Formula  Space group  System  Method  Remark  Result
zircon-type hafnium silicate  -  Fe dopant on a Hf site, net spin 5 μB at charge -1 and 4 μB at charge -2  HSE06  -  (−/2−) level relative to the valence band maximum 4.03 eV; (−/2−) level's depth below the conduction band minimum 3.21 eV
single interstitial Ga atom in a-Y2O3  -  mean over cells' lowest sites  r2SCAN  not checked against measurements; a learned potential made the glass  (+/0) level relative to the valence band maximum 3.60 eV
4H-SiC  P63mc  Cl on C's site next to vanadium (V, which isn't a vacancy) on Si's site, on the quasi-cubic site of C and the quasi-cubic site of Si, net spin 3 μB at charge +1 and 2 μB at charge 0  r2SCAN  the spin is unsure; this method missed its lab check  (+/0) level relative to the valence band maximum 2.26 eV; (+/0) level's depth below the conduction band minimum 0.35 eV
Al7BN8  Cm  Nb on Al's site, an ordered alloy, on the 4b site with 4 N neighbours at a mean 1.90 Å  G0W0 from r2SCAN + r2SCAN relaxation energies  less sure for a partly filled d or f shell; the host's gap may be too narrow; not converged with the cell's size; not checked against measurements  (2+/+) level relative to the valence band maximum 3.17 eV